Simulation summary

α-Al2O3 (R-3c), Mo on Al's site, charge +1, spin 1, about C1 symmetry, nucleus: Al with 6 O at 1.85 to 1.97 Å, 3.27 Å from the atom with the most spin | r2SCAN on HSE06 geometries (remark: the isotropic part lacks core polarization) | a_iso(²⁷Al): 7.31 MHz | axial part b of the aluminum-27 hyperfine interaction (A∥ = A_iso + 2b): 0.81 MHz
P3̅m1 HfS2 with Cl at 1.7×10²¹ cm⁻³ on 5.56% of S sites, bulk layered material, ordered neutral dopants, lattice constants fixed at pristine r2SCAN+rVV10 values, SOC neglected | LAK on r2SCAN+rVV10 geometries (remark: not checked against measurements) | electron Fermi energy (EF − Ec) with the donors replaced by host atoms and their electrons compensated by jellium: 0.179 eV
reaction of Si(OH)3(OP(O)(OH)2) with H2O2 in water to form H3PO4 and Si(OH)3(OOH), undissociated species, c = 1 mol/L, pure H2O as implicit solvent only | ωB97M-V/C-PCM//B3LYP-D4 (remark: checked against only a few measurements) | ΔG at 25 °C: 17.2 kJ/mol
amorphous phase of Ru60Al15C25, liquid-quenched | GGA-PBEsol (remark: some light atoms bonded to each other; not fully relaxed; a learned potential made the glass) | DOS at the Fermi level: 0.70 states/(eV atom)
4H-SiC (P6_3mc), substitutional chlorine impurity at the carbon site neighboring a substitutional scandium impurity at the silicon site (Cl(C)–Sc(Si)), 4H polytype, charge +1, spin 1/2, on the quasi-cubic site of C and the quasi-cubic site of Si, about Cs symmetry, nucleus: Cl with 3 Si at 2.24 to 2.53 Å and 1 Sc at 2.49 Å, part of the defect, 2.53 Å from the atom with the most spin | r2SCAN on HSE06 geometries | integrated spin magnetization in the atom's Voronoi volume: 0.023 electrons
ZB GaN containing 4.17% strontium and 4.17% titanium (cation basis), 0 GPa, Ga44Sr2Ti2N48 quasirandom supercell, single configuration | LDA (remark: not checked against measurements) | energy above the wurtzite phase: 31.3 meV per formula unit
oxygen vacancy in amorphous indium–silicon–zinc oxide (In:Si:Zn atomic ratio 3:1:2), mean across sites, EF at CBM, reservoir ½O2 | HSE06 (relaxed in HSE06) (remark: a learned potential made the glass; not checked against measurements; some of its traps are shallow in r2SCAN, and may ionise in a larger cell) | E_form, charge state 0: 3.43 eV
α-cristobalite SiO2(101) with a single-silanol surface concentration of 4.9 × 10¹⁴ cm⁻², reaction Al-O-H* + ZrCl4 → Al-O-ZrCl3* + HCl (next cycle's ligand exchange; following O-H* + AlMe3 → O-AlMe2* + CH4 and then O-AlMe2* + H2O → O-AlMe(OH)* + CH4 and then O-AlMe(OH)* + H2O → O-Al(OH)2* + CH4; the grafted Al is bonded to one O and one OH of the surface), simulation cell of area 1.63 nm² | transition-state theory on r2SCAN+rVV10 (remark: this method missed its lab check on barriers; the products lie above the transition state; the starting surface has a lower form) | log10 of the first-order rate constant in s⁻¹ for barrier crossing from the adsorbed state at 100 °C: -0.1 | log10 of the first-order rate constant in s⁻¹ for barrier crossing from the adsorbed state at 200 °C: 2.7 | log10 of the first-order rate constant in s⁻¹ for barrier crossing from the adsorbed state at 300 °C: 4.5 | log10 of the first-order rate constant in s⁻¹ for barrier crossing from the adsorbed state at 400 °C: 5.7
two-step thermal ALD recipe for Ru on Ru(10-11) (Ru(η4-C4H6)(PhEt) → O2), doses: 10 Pa for 2 s then 100 Pa for 10 s, with 5 s purges, PhEt: ethylbenzene | a mean-field microkinetic model on RPBE//rev-vdW-DF2 (worse than guessing on published processes) (remark: this model missed its lab check; the precursor already loosens a ligand as it lands; the model has no sink for the precursor's carbon, so any that stays limits growth; saturation is unsure, as dense layers rebuild the surface; near this end, the lack of growth may be false, as a ligand can't leave in the model) | T_low of the atomic layer deposition window, scanned from 50 to 400 °C: 200 °C
hydroxyl-terminated beta-Ga2O3 (010) surface carrying 5.8 OH/nm² at terminal sites and 5.8 OH/nm² at bridging sites, F atom (bonded to Ga of the surface; accepting an H bond from O) of reacted HF (split into F (on Ga) and H2O (with OH from the slab, with no bond to the surface)), surface coverage 0.73 nm⁻² | r2SCAN+rVV10 (remark: other products may be lower) | F–Ga(surf) bond length: 1.83 Å | H-to-acceptor distance in the hydrogen bond received from oxygen: 1.77 Å | height along the surface normal, measured from the adsorbate-free slab's topmost heavy atom: -0.4 Å
oxidation of the Si–Ge bond in Si(GeH3)2(OH)-GeH3 (a cluster model of SiGe) by aqueous H2O2 in the presence of NH3, 3 more explicit waters, c(etchant) = 1 mol/L, etchant preassembled, oxidation in multiple steps | r2SCAN-D4/SMD//B3LYP-D4 (remark: this method missed its lab check) | G_rel of the reactant complex (RC) at 25 °C, with the infinitely separated reactants set to zero: 6.1 kJ/mol | ΔG of TS1 for Si-O bond formation at 25 °C with respect to the separate reactants: 61.4 kJ/mol | free energy ΔG of the reaction intermediate referenced to infinitely separated reactants (adduct, 25 °C): 23.5 kJ/mol | G(TS2) − G(separated reactants) at 25 °C (TS2: Ge–O formation, Si–Ge and O–O cleavage, H transfer): 15.4 kJ/mol | Gibbs free energy of the product complex relative to the separated reactants at 25 °C: -426.5 kJ/mol
surface step MoO2Cl2* + B* → MoO2Cl* + BCl* on an Mo(110) slab carrying 23.2 preadsorbed B atoms per nm², A = 1.12 nm² | harmonic transition-state theory on r2SCAN+rVV10//rev-vdW-DF2 (remark: the same calculation in rev-vdW-DF2 missed its lab check on clean surfaces' barriers; the barrier may be far too high, as the path may not begin at the reactant's lowest pose; may be too fast, as any rise to the separated fragments isn't counted) | common logarithm of the rate constant of the forward reaction in s⁻¹ per site, at 200 °C and unit coverages: 0.2 | common logarithm of the rate constant of the forward reaction in s⁻¹ per site, at 300 °C and unit coverages: 2.3 | common logarithm of the rate constant of the forward reaction in s⁻¹ per site, at 400 °C and unit coverages: 3.9